Calculated properties

crystal; system; method; remark; result
gaseous InH2(AsH3); name: (arsine)dihydridoindium; binary-encounter-Bethe (BEB) theory on Hartree-Fock orbitals with an ωB97M-V threshold; this method missed its lab check; total electron ionization (EI) cross-section maximum 10.4 Å²
gaseous Ti(OH); name: hydroxotitanium; binary-encounter-Bethe (BEB) theory on G0W0 levels//ωB97X-D3(BJ); "not checked against measurements; a ground state's spin is unsure"; "total electron ionization (EI) cross-section maximum 7.40 Å²; E(σ_max) for electron-impact ionization 70 eV"